1. CsRb2Na3Bi2 [R-3m]: MACE-MPA-0 (machine-learned potential) (remark: without LO-TO splitting) highest phonon wavenumber at q = 0 (without LO–TO splitting) 235 cm-1
2. Sr3InO [Pm-3m], -1% equibiaxial strain in (001): GGA-PBEsol electrical resistivity at 300 K 88.7 μΩ cm
3. TiNiIrSn [I-4m2], fixed TiIrRhSn cell: LDA (remark: doubtful: the average over energy may be far from the value at the Fermi level itself, and can even change the other way) mean density of states in a window of roughly ±0.2 eV centred on E_F 1.211 states/eV per atom, mean Fermi speed 1.396 10⁵ m/s
4. SrAg4Sb2 [R-3m], uniaxial ε_[11-20] = +3%, ε_⊥ = 0: PET-OMat-S (machine-learned potential) (remark: without LO-TO splitting) highest phonon wavenumber at q = 0 (without LO–TO splitting) 125 cm-1